Compound; System; Theory; Remark; Quadrupole coupling C_Q of ¹⁷O [MHz]
amorphous InGaZnO4 (cooled at 3 K/ps); "O atom (bonded to 2 In and 1 Ga; to 3 In and 1 Ga without the defect; 1.79 Å from the defect) at an O vacancy (charge +2; the missing O was bonded to 1 In, 1 Ga and 2 Zn; nearest metals Zn at 2.1 Å, Zn at 2.2 Å, Ga at 2.2 Å, In at 2.3 Å and Ga at 2.9 Å)"; HSE06 on r2SCAN geometries; "such values missed their lab check; a learned potential made the glass"; 5.15